First-principles data

When Pb substituting for Ga (site 2 of 2) in InGa2As3 (Cm) (under +0.8% of biaxial strain in the (10-10) plane ({211} on the underlying cubic axes), 1 in 8) is calculated with DFT-PBEsol, the length of lattice vector a is 7.227 Å, the b lattice parameter is 4.137 Å, the unit cell dimension c is 10.17 Å, the mean dopant–neighbour distance over the 4 closest atoms is 2.723 Å and the ΔV_atom/V_atom is 2.314 %.